First-principles data

The etch step *MoF5 + *F → MoF6(g) (the Mo is an adatom, and takes F from the terrace) on Mo(110) + 8.0 F nm⁻² (terrace) (1.12 nm² cell) was studied in RPBE//r2SCAN+rVV10 (remark: not checked against measurements; a higher saddle may lie on the way; a lower path may exist; the saddle may be that of another motion), where its activation barrier equals 1.42 eV and its largest cumulative energy rise from any state to a later one on the reaction and desorption pathway equals 2.16 eV. the third transition state in the aqueous cleavage of the Si-O bond of Si-OH at a corner of the cage Si4O6, whose other corners bear H (a cluster model of SiO2) by HF2⁻ (3 further explicit waters, etchant at 1 mol/L, associative path; at this point: Si-O breaks) was studied in B3LYP-D4/C-PCM, where its length of the Si–O bond to the leaving group equals 2.940 angstrom and its modulus of the imaginary frequency ω_i equals 72 cm⁻¹.